Computed values

| Compound | Case | Method | Remark | Log10 of the equilibrium fractional coverage by the intact molecule, ignoring reactions (250 °C) |
|---|---|---|---|---|
| bare TiN(100) slab | Mo(CO)6 adsorbed on a full inhibitor layer of benzenethiol (bound by PhSH → C6H5S* + ½ H2; 2.8 per nm²), at a gas pressure of 10 Pa, in a 1.78 nm² simulation cell | transition-state theory on optB88-vdW//r2SCAN+rVV10 | not checked against measurements; its electronic state is in doubt; with estimated vibrations | -7.2 |
| clean W(110) | tris(dimethylamino)silane adsorbed on a full inhibitor layer of butanethiol (bound by BuSH → C4H9S* + ½ H2; 6.1 per nm²), less one molecule per cell,, at a gas pressure of 10 Pa, in a 1.48 nm² simulation cell | transition-state theory on r2SCAN+rVV10 | not checked against measurements; the reference layer relaxed to a lower form; with estimated vibrations | -10.0 |
| amorphous SiO₂ surface bearing 4.1 OH groups per nm² | HfCl4 adsorbed on a full inhibitor layer of phenylphosphonic acid (bound by PhPO3H2 + OH* → PC6H6O3* + H2O; 3.4 per nm²), at a gas pressure of 10 Pa, in a 1.45 nm² simulation cell | transition-state theory on rev-vdW-DF2//r2SCAN+rVV10 | not checked against measurements; one patch of a glass that a learned potential made; the slab has a lower form; with estimated vibrations | -2.7 |
| clean Ru(0001) | tricarbonyl(trimethylenemethane)ruthenium adsorbed on a full inhibitor layer of butylsilane (bound by SiH3(nBu) → SiC4H10* + H2; 6.3 per nm²), less one molecule per cell,, at a gas pressure of 10 Pa, in a 1.57 nm² simulation cell | transition-state theory on r2SCAN+rVV10 | not checked against measurements; the reference layer relaxed to a lower form; with estimated vibrations | -10.4 |